Computed values

- lone Mn ad-atom on W(211): r2SCAN+rVV10 (remark: this method missed its lab check on metal adatoms; the program warned about an electronic state; the slab's magnetism may be an artefact) adsorption energy from the free atom (negative if bound) -3.976 eV
- isolated Co adatom on monolayer WSe₂ under 3% biaxial tensile strain: r2SCAN+rVV10 (remark: this method missed its lab check on metal adatoms; the adatom is metastable, as it's lower once it enters or rearranges the surface) adsorption energy from the free atom (negative if bound) -1.877 eV
- lone Hf ad-atom on Zn(0001): DFT-PBEsol (remark: the same calculation in r2SCAN+rVV10 missed its lab check on metal adatoms) adsorption energy from the free atom (negative if bound) -4.152 eV
- a single Mo adatom on two layers of pseudomorphic Co on Rh(111): RPBE (remark: the same calculation in r2SCAN+rVV10 missed its lab check on metal adatoms; it's partly embedded in the top layer; functionals disagree on its spin; the added element's arrangement is assumed) adsorption energy from the free atom (negative if bound) -3.938 eV
- a single W adatom on Cu(111) with Ge in a quarter of its top layer: DFT-PBEsol (remark: the same calculation in r2SCAN+rVV10 missed its lab check on metal adatoms; the adatom is metastable, as it's lower once it enters or rearranges the surface; functionals disagree on its spin; the added element's arrangement is assumed) adsorption energy from the free atom (negative if bound) -3.548 eV
- a single Ir adatom on Al(111) under 1.5% of biaxial tension: DFT-PBEsol (remark: the same calculation in r2SCAN+rVV10 missed its lab check on metal adatoms; the adatom is metastable, as it's lower once it enters or rearranges the surface; it's partly embedded in the top layer) adsorption energy from the free atom (negative if bound) -7.888 eV
- a single F adatom on monolayer h-BN: r2SCAN+rVV10 (remark: not checked against measurements) adsorption energy from the free atom (negative if bound) -1.601 eV
- lone Pt ad-atom on Nb(100): RPBE (remark: the same calculation in r2SCAN+rVV10 missed its lab check on metal adatoms) adsorption energy from the free atom (negative if bound) -6.583 eV
- a single In adatom on 4H-SiC(0001), with one H on each top Si atom: HSE06+D3(BJ)//r2SCAN+rVV10 (remark: the same calculation in r2SCAN+rVV10 missed its lab check on metal adatoms) adsorption energy from the free atom (negative if bound) -0.572 eV
- single tungsten adatom on Ta(110) whose surface layer is a quarter Au: DFT-PBEsol (remark: the same calculation in r2SCAN+rVV10 missed its lab check on metal adatoms; the added element's arrangement is assumed) adsorption energy from the free atom (negative if bound) -6.868 eV
- single zinc adatom on the silicon (100)-(2×1) surface with one chlorine atom bonded to every dimer atom: DFT-PBEsol (remark: the same calculation in r2SCAN+rVV10 missed its lab check on metal adatoms) adsorption energy from the free atom (negative if bound) -0.529 eV
- lone Os ad-atom on Pt(111): RPBE (remark: the same calculation in r2SCAN+rVV10 missed its lab check on metal adatoms) adsorption energy from the free atom (negative if bound) -4.720 eV
- Co/V(110) (single adatom): RPBE (remark: the same calculation in r2SCAN+rVV10 missed its lab check on metal adatoms; functionals disagree on its spin; the slab's magnetism may be an artefact) adsorption energy from the free atom (negative if bound) -4.274 eV
- single In adatom on bare CoSi2(111), ending in a Si-Co-Si trilayer: r2SCAN+rVV10 (remark: this method missed its lab check on metal adatoms) adsorption energy from the free atom (negative if bound) -3.468 eV
- a single W adatom on Ru(0001) with Pb in a quarter of its top layer: RPBE (remark: the same calculation in r2SCAN+rVV10 missed its lab check on metal adatoms; the adatom is metastable, as it's lower once it enters or rearranges the surface; the added element's arrangement is assumed) adsorption energy from the free atom (negative if bound) -5.880 eV
- a single Al adatom on Co(0001) under 1.5% of biaxial compression: RPBE (remark: the same calculation in r2SCAN+rVV10 missed its lab check on metal adatoms) adsorption energy from the free atom (negative if bound) -3.083 eV
- lone S ad-atom on Au(111): DFT-PBEsol (remark: not checked against measurements) adsorption energy from the free atom (negative if bound) -4.199 eV
- lone Ge ad-atom on Ag(100): DFT-PBEsol (remark: not checked against measurements) adsorption energy from the free atom (negative if bound) -3.996 eV
- Al on C(111) diamond fully capped with H (one per top C atom), single-adatom limit: rev-vdW-DF2 (remark: the same calculation in r2SCAN+rVV10 missed its lab check on metal adatoms) adsorption energy from the free atom (negative if bound) -0.280 eV